Calculations on Al-doped InGaZnO4 (R3m, 25% of Ga sites substituted, 3.1×10²¹ cm⁻³) (crystalline, separate Ga and Zn layers, periodic dopants (q = 0), undoped r2SCAN cell, w/o SOC) with LAK on r2SCAN geometries (remark: the same calculation in HSE06 missed its lab check) yield a calculated bandgap shift upon doping, measured between the host-like band edges of 0.132 eV. With r2SCAN+rVV10, we obtain for one H2O molecule in hydrogenated amorphous silicon, with 10% H (modelled as H12Si108) (at one cell's lowest site, centred 2.81 Å from the nearest atom of the undisturbed glass, closest contact H to Si 2.52 Å, at rest) (remark: a learned potential made the glass; for the intact gas, which may also react with the glass) a harmonic vibrational frequency of the guest's highest mode with the glass atoms frozen of 3670 cm⁻¹, an ω_harm of the guest (2nd highest mode, fixed host) of 3580 cm⁻¹, an ω_harm of the guest (3rd highest mode, fixed host) of 1540 cm⁻¹, a 4th highest harmonic frequency from the guest-only partial Hessian of 330 cm⁻¹, a 5th highest harmonic frequency from the guest-only partial Hessian of 270 cm⁻¹ and a 6th highest harmonic frequency from the guest-only partial Hessian of 210 cm⁻¹. Calculations on the reaction Si-CH3 + HCl → Si-Cl + CH4 of one molecule with one Si-CH3 bond in amorphous Si40C44H60 (SiC:H, [H] = 42 at.%) (at a representative 1.89 Å Si–C bond, with the attacked Si coordinated by 4 C, and the leaving C by 3 H and 1 Si at 111°, 111° and 112° to that bond) with PBE0-D3(BJ) on r2SCAN+rVV10 geometries (remark: barely checked against measurements; the glass is a bond-switching model; probably about 0.2 eV too low, to judge by coupled cluster on molecules) yield an energy of the transition state with respect to the separated reactants (free molecule and glass) of 1.36 eV and a ΔE‡ relative to the molecule's lowest minimum beside the bond of 0.78 eV. Calculations on an O atom (bonded to 2 In and 1 Ga; 3.48 Å from the defect) at an O vacancy (charge 0; the missing O was bonded to 4 In; nearest metals In at 1.9 Å, In at 2.1 Å, In at 2.3 Å, In at 3.0 Å and Ga at 3.2 Å) in amorphous ternary oxide containing indium and gallium in a mole ratio of 3 to 1 with HSE06 on r2SCAN geometries (remark: such values missed their lab check; a learned potential made the glass; it may ionize in a larger cell) yield a ¹⁷O quadrupole coupling constant (C_Q) of -4.17 MHz. Calculations on CH3CH2CH3 adsorbed on Al-terminated θ-CuAl2(001) with optB88-vdW//rev-vdW-DF2 (remark: the same calculation in rev-vdW-DF2 missed its lab check) yield an E_ads (negative if bound) of -0.35 eV and an energy of formation from CH4(g) and H2(g) of 0.99 eV. With r2SCAN with semicore states, we obtain for a Zn atom (bonded to 4 O at 1.89 to 2.07 Å) (the higher in coupling of 2 such) in amorphous In-Ga-Zn-O (In:Ga:Zn = 2:1:1) (non-defective cell, melt-quench realization 7) (remark: such values missed their lab check; a learned potential made the glass) a ⁶⁷Zn C_Q of 27.8 MHz. Calculations on the gas-phase ion-pair formation e⁻ + Ge(allyl)Cl3 → GeCl3⁻ + allyl⁺ + e⁻ with r2SCAN-D4//ωB97X-D3(BJ) (remark: not checked against measurements) yield a thermochemical threshold at 0 K of 6.92 eV. With scalar-relativistic MP2, we obtain for the argon–chromium neutral-atom pair in isolation (lowest state found, E(AB) − E(A) − E(B)) (remark: not checked against measurements) an interatomic potential energy U(r) at r = 0.5 Å of 878.6 eV, an interatomic potential energy U(r) at r = 0.6 Å of 518.1 eV, an interatomic potential energy U(r) at r = 0.7 Å of 307.6 eV, an interatomic potential energy U(r) at r = 0.8 Å of 180.0 eV, an interatomic potential energy U(r) at r = 0.9 Å of 112.1 eV and an interatomic potential energy U(r) at r = 1 Å of 75.45 eV.